Q: What does DFT-r2SCAN give for the complex formed by arsenic-site oxygen and antisite arsenic on the gallium sublattice in gallium monoarsenide (GaAs) (q = +1) (remark: such values missed their lab check, which had only other elements; one k-point can split like atoms by about 0.3 eV)?
A: The initial-state Ga 2p core-level binding-energy shift relative to the perfect crystal, averaged over 3 atoms 2.6 Å from the defect center is 0.68 eV and the defect-induced change in the 2p binding energy of one gallium atom 4.3 Å from the center of the defect (initial-state model, relative to the perfect crystal) is 0.29 eV.

Task: estimate the r²SCAN+rVV10 result for the band of the bend of CH bonded to two C (the 3rd highest in wavenumber of 6 such; 2 modes per cell) at the reacting site after the step O-H* + SiPh(OMe)3 → O-SiPh(OMe)2* + MeOH on a-SiO2 (4.1 OH/nm²) (supercell cross-section 1.5 nm²) (remark: such values missed their lab check in r2SCAN+rVV10; one small patch, and a learned potential made the glass; the product may have lower forms).
Answer: position of the band's lowest-lying mode in the harmonic approximation 1188 1/cm and harmonic vibrational frequency of the band's highest mode 1211 1/cm

Q: What does DFT-r2SCAN give for an O atom (bonded to 3 Ga; 2.19 Å from the defect) at interstitial H (charge -1; as H on metal; nearest metals Ga at 1.6 Å, Ga at 1.7 Å, Ga at 2.5 Å, Ga at 2.6 Å and Ga at 3.2 Å) in amorphous-phase Ga2O3 (remark: not checked against measurements; a learned potential made the glass; usually not the lowest form at this charge; without the cell's charged background, about 0.2 eV higher per unit of positive charge; with the core hole its sign may differ)?
A: The O 1s binding energy shift without final-state effects, relative to the O average in the defect-free film is -0.11 eV and the initial-state contribution to the O 1s binding energy shift, referenced to the same atom with no defect present is -0.63 eV.

Task: estimate the HSE06+D3(BJ)//r²SCAN+rVV10 result for an adsorbed Ru monomer on clean α-Al2O3(0001) (no chemical reaction with the support) (remark: the same calculation in r2SCAN+rVV10 missed its lab check).
Answer: binding energy relative to the free atom (positive = bound) 1.65 eV

Task: estimate the DFT-r2SCAN result for wurtzite AlN with Be on 12.5% of the cation sites and Zr on 12.5% of the cation sites (stress-free, one quasi-random Al36Be6Zr6N48 cell, single domain) (remark: the same calculation in r2SCAN+rVV10 missed its lab check; linear only in small strains).
Answer: d31 piezoelectric coefficient -3.6 pm/V and d15 piezoelectric coefficient -1.8 pm/V

Task: estimate the r²SCAN+rVV10 result for an isolated Ag adatom on the clean, W-terminated WC(0001) surface (no chemical reaction with the support) (remark: this method missed its lab check).
Answer: binding energy relative to the free atom (positive = bound) 3.11 eV

Task: estimate the ωB97M-V//ωB97X-D3(BJ) result for the gas-phase dissociation MgCp(SH)⁻ → Mg(SH)⁻ + Cp (remark: not checked against measurements).
Answer: 0 K dissociation energy 2.33 eV

Q: What does HSE06 on r²SCAN geometries give for an O atom (bonded to 2 In and 2 Zn at 1.98 to 2.12 Å) in amorphous In-Ga-Zn oxide (In:Ga:Zn = 2:1:2) (defect-free, quenched sample 2) (remark: such values missed their lab check; a learned potential made the glass)?
A: The NQCC C_Q for ¹⁷O is 3.32 MHz.

Q: What does optB88-vdW//rev-vdW-DF2 give for AlH2(CH3) adsorbed on Al-terminated Al3Ti(110) (remark: the same calculation in rev-vdW-DF2 missed its lab check on binding energies)?
A: The free energy of adsorption with harmonic vibrational contributions at 200 °C and 10 Pa is -0.57 eV, the free energy of adsorption with harmonic vibrational contributions at 300 °C and 10 Pa is -0.30 eV and the free energy of adsorption with harmonic vibrational contributions at 400 °C and 10 Pa is -0.03 eV.

Q: What does PBEsol on HSE06 geometries give for a Si vacancy with added 4 H (charge 0; 3.2 Å into the 4H-SiC from the interface at the Si face (0001) of 4H-SiC; nearest its centre are H at 1.0 Å, H at 1.0 Å and H at 1.0 Å) in a stack of SiO2 on the polar faces of 4H-SiC (remark: atoms' shifts narrowly missed their lab check; one small model of the interface)?
A: The defect-induced initial-state C 1s core-level shift for one atom 2.0 Å from the defect center is -0.22 eV, the defect-induced C 1s BE shift without final-state effects (mean of 2 atoms 2.1 Å from the defect center) is -0.25 eV, the defect-induced initial-state C 1s core-level shift for one atom 2.2 Å from the defect center is -0.21 eV, the mean defect-induced chemical shift of the silicon 2p binding energy (initial state, 5 atoms, lower-valued of 2 environments at 3.1 Å from the defect centre) is -0.09 eV, the initial-state contribution to the defect-induced Si 2p binding-energy shift ΔE_B, averaged over 2 atoms 3.1 Å from the defect center (algebraically higher of 2 distinct shifts at that distance) is -0.04 eV and the mean defect-induced chemical shift of the silicon 2p binding energy (initial state, 3 atoms, lower-valued of 2 environments at 3.2 Å from the defect centre) is -0.09 eV.

Task: estimate the r²SCAN+rVV10 result for a free-standing (110)-cut membrane of rutile-structured SnO2 (P42/mnm) comprising 4 cationic layers (2×1 cell, with 2 × (O replaced by 2 F) on each face per 43 Å² cell) (remark: not checked against measurements).
Answer: (d_1,2 − d_bulk)/d_bulk for cation planes numbered from the surface (mean over both sides of the slab) -0.2 % and (d_2,3 − d_bulk)/d_bulk for cation planes numbered from the surface (mean over both sides of the slab) 0.0 %

Q: What does PBEsol on r²SCAN geometries give for amorphous HfSiO4 with one added Al atom (in charge state +1, E_F = (E_VBM + E_CBM)/2, averaged over the most favourable site per cell) (remark: not checked against measurements; a learned potential made the glass)?
A: The E_sol (ref. bulk Al) is -0.62 eV and the E_sol (ref. free Al atom) is -4.43 eV.

Q: What does detailed balance with unit sticking on r²SCAN+rVV10//rev-vdW-DF2 give for CH3CH2I/Cu(111) (remark: the same calculation in rev-vdW-DF2 missed its lab check on binding energies)?
A: The log10 k_des (s⁻¹) at 200 °C is 7.2, the log10 k_des (s⁻¹) at 300 °C is 8.7 and the log10 k_des (s⁻¹) at 400 °C is 9.7.

Task: estimate the HISS result for a vacant O site with NH introduced, near the interface of amorphous SiO2 on amorphous InGaZnO4 (3.3 Å into the a-InGaZnO4 from interface 1) (remark: one site in one model; a metastable level in HSE06; the passivant doesn't stay bonded at the defect; includes a wider rearrangement of the stack; an unsure charge correction; the same calculation in HSE06 missed its lab check).
Answer: +4/+3 trap level above the valence band edge of amorphous InGaZnO4 2.05 eV and +3/+2 trap level above the valence band edge of amorphous InGaZnO4 1.78 eV

Q: What does r²SCAN-D4//ωB97X-D3(BJ) give for the gas-phase ion-pair formation e⁻ + RuH(PF3)2 → RuH(PF3)⁺ + PF3⁻ + e⁻ (remark: not checked against measurements)?
A: The 0 K thermochemical threshold energy is 9.87 eV.

Q: What does RPBE on r²SCAN+rVV10 geometries give for isolated Ru atom on defective free-standing ML InSe (one V_Se, upper face) (remark: the same calculation in r2SCAN+rVV10 missed its lab check)?
A: The E_bind at the most favourable binding site, free-atom reference, positive when bound is 5.41 eV, the energy of the transition state for crossing the sheet, with the free atom as zero is -1.46 eV, the ΔE_min (ref. adatom on pristine sheet) is -4.42 eV and the energy of the penetration transition state referenced to the adatom on the pristine sheet is -0.46 eV.

Q: What does DFT-HSE06 give for the nitrogen dangling bond backed by two silicon atoms in the vicinity of the interface between a nitrided SiO2 film and (001)-oriented silicon (2.0 Å into the a-SiO2 from interface 2) (remark: one site in one model; one charge is only metastable; this method missed its lab check)?
A: The vertical trap level E_T − E_V(Si) for charge 0 → -1 is 0.85 eV, the relaxation energy after the vertical transition from charge 0 to -1 is 1.09 eV and the offset ΔQ of the potential energy minima in the configuration coordinate diagram, 0/-1 is 2.3 amu^½ Å.

Task: estimate the HSE06 (partly with r²SCAN force constants) + T-matrix and Boltzmann transport result for an arsenic interstitial defect in magnesium monoxide (MgO) (charge +3, defect conc. 1E20 cm-3, w/o free-carrier scattering) (remark: the same calculation in r2SCAN missed its lab check on dopants that give free carriers; the defect's scattering is probably a little low).
Answer: mean phonon-defect scattering rate at 2 THz (force-constant perturbation only) 35 ns⁻¹, mean phonon-defect scattering rate at 3 THz (force-constant perturbation only) 210 ns⁻¹, mean phonon-defect scattering rate at 4 THz (force-constant perturbation only) 330 ns⁻¹, mean phonon-defect scattering rate at 6 THz (force-constant perturbation only) 360 ns⁻¹, mean phonon-defect scattering rate at 8 THz (force-constant perturbation only) 300 ns⁻¹ and mean phonon-defect scattering rate at 12 THz (force-constant perturbation only) 370 ns⁻¹

Task: estimate the DFT-r2SCAN result for interstitial Ag in rutile TiO2 (P42/mnm) (remark: the guest may have taken a host atom's site).
Answer: QTAIM charge of the Ag atom with the defect in the +2 charge state 1.06 e and QTAIM charge of the Ag atom with the defect in the +1 charge state 0.77 e

Q: What does rev-vdW-DF2 give for a single Pt adatom on bare θ-TaN(0001), ending in Ta (remark: the same calculation in r2SCAN+rVV10 missed its lab check on barriers)?
A: The adatom migration barrier for hopping in the most favorable direction is 0.552 eV.

Q: What does r²SCAN+rVV10 give for O3 adsorbed on aminated monoclinic HfO2(001), with 3.8 bridging NH2 and 3.8 bridging OH per nm² (coverage 0.95 per nm², intact) (remark: not checked against measurements; the surface is metastable, as it has a lower form; at best metastable, as a reacted form is lower in r2SCAN+rVV10; a bond of the surface opens)?
A: The adsorption energy (negative if bound) is -1.24 eV.

Q: What does PBE0-D3(BJ)/SMD//B3LYP-D4 with no outer waters give for the aqueous equilibrium [GeF4(OH)(H2O)]⁻ + HF ⇌ [GeF5(H2O)]⁻ + H2O (remark: not checked against measurements, and ωB97M-V/SMD's mean absolute error on binding constants is 8.1 log units)?
A: The log10 equilibrium constant (25 °C) is 6.7.

Task: estimate the DFT-HSE06 result for Ga on B's site in free-standing monolayer h-BN (remark: the conduction band edge is a weakly bound state; such values missed their lab check).
Answer: trap depth E_c − E_t (1-/0) 1.25 eV

Q: What does DFT-HSE06 give for cadmium-site ruthenium in hawleyite (cadmium monosulfide)?
A: The full width at half maximum of the emission band at 300 K for electron capture at charge +2 is 0.40 eV.

Q: What does r²SCAN-D4//ωB97X-D3(BJ) give for the gas-phase dissociative ionization e⁻ + AlMe(tBu) → Al(tBu) + CH3⁺ + 2 e⁻ (remark: not checked against measurements)?
A: The 0 K thermochemical threshold energy is 12.18 eV.

Q: What does ωB97M-V/SMD//B3LYP-D4 with 12 explicit outer waters give for aqueous [Ti(C7H5O2)(OH)3(H2O)2] (octahedral, singlet, ligand bound by 1 carboxyl O; ligand, in any protonation state: benzoate)?
A: The total outer-water charge (IAO) is 0.15 e.

Q: What does rev-vdW-DF2 give for NH3 on the (110) surface of molybdenum precovered with 1.1 C6H6 species per nm² (cell cross-section 1.75 nm^2) (remark: this method missed its lab check on clean surfaces)?
A: The adsorption energy E_ads (negative = bound) is -1.03 eV.

Q: What does r²SCAN with semicore states give for an O atom (bonded to 3 In at 2.10 to 2.16 Å) in a-InZnO (In:Zn = 2:1) (sample 1, generated by quenching, no defect introduced) (remark: such values missed their lab check; a learned potential made the glass)?
A: The NQCC C_Q for ¹⁷O is 3.38 MHz.

Task: estimate the rev-vdW-DF2 result for Ni/Si-terminated NiSi(111) with adsorbed CH3NHCH2CH (remark: this method missed its lab check).
Answer: ΔE_f (vs. CH4(g), NH3(g), H2(g)) 1.38 eV

Q: What does LAK + Landauer transport give for Mg substituting for Al at the Σ3 (112)[1-10] symmetric tilt grain boundary in CsCl-type NiAl (4.98 solute atoms per nm²) (remark: the same calculation in r2SCAN missed its lab check on pure metals' clean boundaries; may not be converged)?
A: The solute-induced increase in specific grain boundary resistance is 0.087 fΩ m², the RA is 0.393 fΩ m², the mean electron reflection probability is 29.1 % and the areal Landauer conductance is 0.7418 ×10¹⁵ S/m².

Q: What does DFT-r2SCAN give for a vacancy on the oxygen sublattice in alpha-tin(II) oxide (P4/nmm) (q = 0) (remark: such values missed their lab check, which had only other elements)?
A: The initial-state Sn 3d core-level binding-energy shift relative to the perfect crystal, averaged over 4 atoms 2.2 Å from the defect center is 0.03 eV and the initial-state Sn 3d core-level binding-energy shift relative to the perfect crystal, averaged over 4 atoms 4.3 Å from the defect center is -0.01 eV.

Q: What does RPBE on rescaled r²SCAN geometries give for an unsupported nanowire of diameter 1 nm with its axis along [100], made of tetragonal copper dialuminide (CuAl2) (I4/mcm) (wire stoichiometry Al22Cu11, 33 atoms in the 1D unit cell, temperature 300 K, axial current flow) (remark: not checked against measurements; partly reconstructed from the ideal cut)?
A: The ballistic conductance at E − E_F = -0.2 eV is 5.83 G₀, the ballistic conductance at E − E_F = -0.1 eV is 5.78 G₀, the ballistic conductance at E − E_F = +0.1 eV is 4.11 G₀ and the ballistic conductance at E − E_F = +0.2 eV is 3.92 G₀.